{"compound": "La2CrO2I4", "space_group": "P2_1/m, #11", "method": "r2SCAN+U", "formation energy from the elements [eV per atom]": -2.27}
{"compound": "GdCo2RuB2", "space_group": "Cmmm, #65", "method": "r2SCAN", "formation energy from the elements [eV per atom]": -0.41}
{"compound": "cesium aluminum sulfate", "space_group": "P-3, #147", "method": "r2SCAN", "formation energy from the elements [eV per atom]": -2.06}
{"compound": "Fe(OH)F", "space_group": "Pnma, #62", "method": "r2SCAN", "formation energy from the elements [eV per atom]": -1.60}